Calculated properties

| crystal | symmetry | functional | result |
|---|---|---|---|
| ZnAlBS<sub>4</sub> | I-4, #82 | at 0 K, r2SCAN+rVV10 | largest clamped Pockels coefficient r 1.64 pm/V; largest clamped n³r 19.4 pm/V; clamped n³r over the permittivity along the field in the best direction 2.47 pm/V |
| LiHgPO4 | P-42_1m, #113 | at 0 K, r2SCAN | largest clamped Pockels coefficient r 2.62 pm/V; largest clamped n³r over the permittivity along the field 1.79 pm/V; clamped n³r in the best direction 15.2 pm/V |